gas-phase dissociative electron attachment e⁻ + SiH3Et → SiH3 + C2H5⁻ | ωB97M-V//ωB97X-D3(BJ) (remark: not checked against measurements) | thermochemical onset at 0 K 3.87 eV
EtSH adsorbed on fluorinated wurtzite ZnO(10-10), with 11.9 F per nm², molecular adsorption, coverage 0.75 nm⁻² | r2SCAN+rVV10 (remark: the surface is metastable, as it has a lower form; a bond of the surface opens) | sum of the net atomic Bader charges over the adsorbate 0.23 e | ΔE_vac on adsorption -1.11 eV
polar orthorhombic (space group No. 29) ZrO2 co-substituted with Gd (6.25% of cation sites) and Ge (3.12% of cation sites) plus compensating O-site vacancies (1.56% of O sites), stress-free, single Zr29Gd2GeO63 special quasirandom structure, collective polarization reversal through the Pbcm intermediate with oxygen crossing the cation planes | HSE06 on r2SCAN+rVV10 geometries (remark: not checked against measurements) | barrier height for polarization switching 155.4 meV per formula unit
amorphous HfO2 with 6.7 OH per nm², reaction O-H* + Hf(NMe2)4 → O-Hf(NMe2)3* + HNMe2 (Hf(NMe2)4 = tetrakis(dimethylamido)hafnium) at a full inhibitor layer of 3-hexyne (bound by hexyne + H* → C6H11*; 2.5 per nm²), less one molecule per cell,, 1.19 nm² cell, gas at 10 Pa | transition-state theory on r2SCAN+rVV10 (remark: not checked against measurements; one patch of a glass that a learned potential made; with estimated vibrations) | log10 of the site-normalised net rate (s⁻¹) at 150 °C, parallel reactions not considered 1.9 | log10 of the site-normalised net rate (s⁻¹) at 250 °C, parallel reactions not considered 0.2 | log10 of the site-normalised net rate (s⁻¹) at 350 °C, parallel reactions not considered -1.0
gaseous RuH2(CO), name: carbonyldihydridoruthenium | ωB97M-V//ωB97X-D3(BJ) | proportion of Ru 4d character in the extra electron's orbital in the optimised anion structure 99 % | r_rms of the extra electron's orbital in the relaxed anion 1.1 angstrom
substrate-free 1L 2H-WSe2 with one I adatom | HSE06 (remark: such sites, shapes and spins missed their lab check) | total spin moment, charge state +1 0.0 Bohr magnetons | d_NN(I–Se), q = +1 2.54 angstrom | h_I above the outer atomic plane (q = +1) 2.41 angstrom | Bader charge of I for the defect in charge state +1 0.07 e | total spin moment, charge state 0 1 Bohr magnetons | d_NN(I–Se), q = 0 3.01 angstrom
cubic yttrium oxide, missing Y atom, q = -2, S = 1/2, 6-fold coordinated Y site with a mean O–Y distance of 2.28 Å, approximate C1 symmetry | r2SCAN on HSE06 geometries (remark: this charge is never the stable one) | total oxygen spin population 1.03 electrons | total yttrium spin population -0.03 electrons
vapor-phase SiF(OH) splitting into neutral SiF and OH fragments | ωB97M-V//ωB97X-D3(BJ) (remark: not checked against measurements) | D_0 5.56 eV
Al-Sb bond breaking by HBr(aq) in AlSb modeled as an Al(OH)2(H2O)-SbH2 cluster, explicit solvation by 3 extra waters, 1 molar etchant in preassociated form, bond from metal to entering group formed first | PBE0-D3(BJ)/SMD//B3LYP-D4 (remark: this method missed its lab check; the metal has fewer neighbors than in many solids, so may react far more easily than its film; the metal may hold too few waters; ωB97M-V's barriers on metals are below measured ones) | largest free energy barrier at 25 °C measured from the reactants or any preceding minimum 44.1 kJ/mol | base-10 logarithm of the per-bond Eyring rate in s⁻¹ at 25 °C and a pre-associated etchant concentration of 1 mol L⁻¹ 5.1
the gas-phase reaction Zn(C2H5)(dmap) → Zn(C2H5)(CH3) + CH3N(CH3)CH2CHO, dmap: 1-dimethylamino-2-propoxide | rev-vdW-DF2//PBE0-D3(BJ) (remark: not checked against measurements) | enthalpy change for the reaction at 298 K 141.9 kJ/mol
Cu (111), bare, reaction C5H9O2* + H2O → tBuCOOH + OH* at a full inhibitor layer of pivalic acid (bound by tBuCOOH → C5H9O2* + ½ H2; 3.4 per nm²), 1.48 nm² slab cell, gas phase at 10 Pa | transition-state theory on r2SCAN+rVV10 (remark: this method missed its lab check on layers' densities and losses; a higher saddle may lie on the way) | activation energy for reaction out of the adsorbed state from the Arrhenius equation at 250 °C 0.71 eV | log10 of the forward prefactor in s⁻¹ at 250 °C, with the adsorbed state as the initial state 13.8 | log10 of the forward rate constant from the adsorbed state (s⁻¹) at 250 °C 6.9 | log10 of the fraction of impinging molecules that react at 250 °C -4.4
dissociative electron attachment to gas-phase MoFCl4 yielding F⁻ and MoCl4 | r2SCAN-D4//ωB97X-D3(BJ) (remark: not checked against measurements) | thermochemical onset at 0 K 0.29 eV
H2(ads) on CoSi2(111) with Si termination and a precoverage of 13.5 Si/nm², lateral cell area: 1.12 nm² | rev-vdW-DF2 | H–H bond distance in the adsorbate 0.75 angstrom
4H-silicon carbide (P63mc), substitutional Ga on the Si site next to a missing C atom, Si_h–C_k site pair, total magnetization 0 μ_B (q = +1) and 1 μ_B (q = 0) | DD-r2SCAN | configuration-coordinate difference ΔQ between the q = +1 and q = 0 equilibrium geometries 1.41 amu^½ Å | ΔR_max between charge states +1 and 0 0.13 angstrom
clean GaN(10-10) surface, N atom (in C2H6N; bonded to 2 C, and to 2 Ga of the surface) of the adsorbed product of the step Hf(NMe2)4 → Hf(NMe2)3* + NMe2*, adsorbed at an areal density of 1.01/nm² | r2SCAN ΔSCF on r2SCAN+rVV10 geometries (remark: its lab check passed, but had no case like this; the product may have lower forms) | E_B(N 1s) (adsorbate-free surface E_vac = 0, calibrated to one experimental line) 403.33 eV | ΔE_B(N 1s) relative to the substrate line 1.54 eV | initial-state contribution to the N 1s core-level shift relative to the substrate peak 1.10 eV | N 1s final-state shift vs. the substrate line 0.44 eV
amorphous-phase InGaZnO4, Ga atom (bonded to 5 O; 2.67 Å from the defect) at interstitial H (charge -1; as a hydroxyl; nearest metals Zn at 2.3 Å, Ga at 2.3 Å, In at 2.6 Å, Ga at 2.7 Å and Ga at 3.2 Å) | r²SCAN (remark: such values missed their lab check; a learned potential made the glass; it may ionize in a larger cell; metals trap two of the electrons, and in HSE06 such forms are almost never as stable as charge +1; includes a lasting rearrangement of the glass) | ⁷¹Ga quadrupolar coupling constant C_Q 21.9 MHz | quadrupole asymmetry parameter η 0.26
bixbyite In2O3 (Ia-3), interstitial O, charge 0, C1 symmetry, atom: the defect's O, with 1 O and 2 In as neighbours | r²SCAN | single-atom spring constant k_max along the stiffest direction with all other atoms clamped 27.9 eV/Å² | middle eigenvalue of the on-site force-constant matrix with all other atoms held fixed 15.2 eV/Å² | lowest eigenvalue of the single-atom Hessian (all other atoms frozen) 2.54 eV/Å²
wurtzite Al0.67Sc0.33N(0001) capacitor with short-circuited Pt(111) electrodes, 8 cation planes thick, ordered alloy with zigzag chains of the rarer cation, fcc Pt strained to fit the film, abrupt single-domain model, with 1/3 N removed for each outermost cation at its top interface, polarized toward the top interface, planes counted from the interface that the polarization points away from | r2SCAN+rVV10 (remark: not checked against measurements) | g(E_F) for cation layer 7 0.0030 per eV per cation | g(E_F) for cation layer 8 0.039 per eV per cation
vacant oxygen site near the boundary between amorphous Al2O3 and the (-201) face of β-phase Ga2O3, 0.7 Å into the amorphous Al2O3 from interface 2, total charge 0, reaction: the O vacancy + H2 → 2 H on its cations | r2SCAN + transition-state theory with a kT/h prefactor (remark: one path at one site in one model; not checked against measurements) | log10 of the ZPE-corrected reverse rate constant in s⁻¹ at 125 °C -8.5 | log10 of the ZPE-corrected reverse rate constant in s⁻¹ at 400 °C 0.5
a-HfO2 between two Ti3AlC(001) contacts, O atom (bonded to 3 Hf at 2.13 to 2.25 Å and 1 Ti at 2.31 Å; 2.4 Å into the amorphous HfO2 from the electrode's outer plane) in a stack | LAK ΔSCF on r2SCAN geometries (remark: atoms' shifts narrowly missed their lab check; one small model of the interface; the stack's own moments are left out; the oxide's binding energies are probably too high) | binding energy of the oxygen 1s core level from the Fermi energy, calibrated using one experimental line 531.29 eV
thermal ALD of RuAl on Al-terminated RuAl(100) from Ru(EtCp)2, then AlH(CH3)2, doses: 10 Pa for 2 s then 100 Pa for 10 s, with 5 s purges | a mean-field microkinetic model on rev-vdW-DF2 (worse than guessing on published processes) (remark: this model missed its lab check; depends on steps whose barriers are unknown; the model has no sink for the precursor's carbon, so any that stays limits growth; no growth of RuAl, with solid C favoured; that may be false, as this functional puts deposition too far uphill) | net Al gain per ALD cycle at a substrate temperature of 100 °C 0.00 atoms/nm² | net Ru gain per ALD cycle at a substrate temperature of 100 °C 0.00 atoms/nm²
H interstitial near where pseudomorphic Al0.25Ga0.75N meets the (0001) face of GaN, 5.2 Å into the Al0.25Ga0.75N from interface 2, the N face, (000-1), of GaN against Al0.25Ga0.75N, bonded to 1 Ga + 1 N at charge +1, bonded to 3 Ga at charge -1 | HSE06 (remark: one site in one model) | net spin polarization N↑ − N↓ in charge state 0 1 Bohr magnetons | IAO atomic charge of H for the defect in charge state 0 0.04 e | largest atomic Hirshfeld spin population, on H, charge state 0 0.35 Bohr magnetons
cubic scandium oxide (Ia-3), H at an interstitial site, charge +1, C1 symmetry, local vibrational mode: the 3rd highest of 3, a bend or wag of H across its bond to O | r²SCAN | mode kinetic energy fraction on the defect H 0.92 | squared amplitude of the normalised mass-weighted eigenvector on one O atom at a distance of 1.00 Å from the defect H 0.03 | angle between ⟨110⟩ and the displacement of the defect H atom 3 °
gas-phase reaction SiBr3CH3 → SiBr2CH3 + Br | a collision-limit estimate on ωB97M(2)//PBE0-D3(BJ) with Lindemann falloff (remark: not checked against measurements) | log10 of an upper bound on the rate constant in s⁻¹ at 300 °C, in 100 Pa of N2 -17.9
layer of Al adatoms on the (111) surface of Mo, lateral cell area: 1.2 nm² | rev-vdW-DF2 | eΦ at an adsorbate coverage of 8.3 per nm² 4.53 eV | average QTAIM (Bader) charge per adsorbate at 8.3 nm⁻² 0.39 e | eΦ at an adsorbate coverage of 11.6 per nm² 4.54 eV | average QTAIM (Bader) charge per adsorbate at 11.6 nm⁻² 0.36 e | eΦ at an adsorbate coverage of 14.1 per nm² 4.64 eV | average QTAIM (Bader) charge per adsorbate at 14.1 nm⁻² 0.34 e
Si DB backed by three Si atoms near the Si(001)/HfO2 interface, 0.6 Å into the Si from interface 1, the upper (001) face of Si against HfO2, total charge 0, reaction: Si• + H2O → Si-OH + H | HISS (remark: one path at one site in one model; the released atom ends up bonded, not free; an end point may not be fully relaxed; not checked against measurements) | E_IS relative to neutral DB + H2O(g) -0.11 eV | energy of the reaction-path end point relative to the neutral dangling bond and H2O at infinite separation 0.31 eV
gaseous Fe(CO)4(PF3) | PBE0-D3(BJ) | dipole moment μ 0.07 D | HOMO eigenvalue -7.33 eV | calculated HOMO-LUMO energy gap 6.13 eV | zero-point energy (ZPE) 121.1 kJ/mol | molar entropy under standard conditions of pressure, 298 K 497 J/(mol K) | strongest infrared absorption peak, harmonic wavenumber 2130 1/cm
YMgCu4 (F-43m), r2SCAN structure | r²SCAN | v_F (Fermi-surface average) 5.85 ×10⁵ m/s
gas-phase ion-pair formation e⁻ + SiMe3(NH2) → SiMe2(NH2)⁺ + CH3⁻ + e⁻ | PBE0-D3(BJ)//ωB97X-D3(BJ) (remark: not checked against measurements) | thermochemical onset at 0 K 9.54 eV
the reaction H2* → 2 H* on Ir(111) precovered with 7.8 F per nm², 1.03 nm² cell | r2SCAN+rVV10//rev-vdW-DF2 (remark: the same calculation in rev-vdW-DF2 missed its lab check on clean surfaces' barriers) | reverse reaction barrier with respect to separately adsorbed products 0.24 eV | E_TS − E(gas-phase reactant) -0.90 eV
Ru(0001) with no preadsorbed species, band of the antisymmetric deformation of CH3 bonded to N (the lower in wavenumber of 2 such; 2 modes per cell) at the reacting site after the step Hf(NMe2)4 → Hf(NMe2)3* + NMe2*, A_cell = 1.0 nm² | r2SCAN+rVV10 (remark: such values missed their lab check in r2SCAN+rVV10; the product may have lower forms) | position of the band's lowest-lying mode in the harmonic approximation 1361 1/cm | maximum harmonic wavenumber among the band's modes 1395 1/cm
HfCl3(AsH3)⁻ formation by electron attachment to gas-phase HfCl4(AsH3) with loss of a neutral chlorine atom | r2SCAN-D4//ωB97X-D3(BJ) (remark: not checked against measurements; a ground state's spin is unsure) | thermochemical onset at 0 K 4.15 eV